When cubic LiVRuSi in F-43m, no. 216 (fixed LiTaRuSi cell) is calculated with SG4, the bulk modulus B is 124 GPa.
When hexagonal ScTi₃N₄ in P6₃/mmc, no. 194 (fixed YTi₃N₄ cell) is calculated with MACE-MPA-0 (machine-learned potential), the bulk modulus B is 179 GPa.
We ran DFT (PBEsol) on trigonal SrScNi₂Ga₂ in P-3m1, no. 164 (fixed SrScPt₂Ga₂ cell) (remark: doubtful: a control may not isolate what it is meant to, or may not be quite as described) and found that its bulk modulus B is 50 GPa.
We ran DFT (PBEsol) on V2MoCrN4 in P-6m2 and found that its bulk modulus B is 363 GPa.
We ran hybrid DFT (HSE06) on tetragonal PdAuCu₂In₈ in I4/mmm, no. 139 and found that its bulk modulus B is 68 GPa.
We ran GFN1-xTB (tight binding) on tetragonal TaPd₈ in I4/mmm, no. 139 and found that its bulk modulus B is 165 GPa.
We ran DFT (PBEsol) on rhombohedral Zr₃VC₃N in R3m, no. 160 and found that its bulk modulus B is 258 GPa.
We ran DFT (r2SCAN) on NbRuCu in I4mm and found that its bulk modulus B is 216 GPa.